Calculated properties

- Tc$_3$N$_2$ (R$\bar{3}$m): DFT-r2SCAN bulk modulus 370 GPa
- NaAuSn2Cl6 (Pa-3): DFT-r2SCAN bulk modulus 9 GPa
- Ni$_2$PbF$_6$ (P$\bar{3}$1m): r2SCAN+U bulk modulus 81 GPa
- SnGaCo$_4$MnCr (P4/mmm): DFT-r2SCAN bulk modulus 188 GPa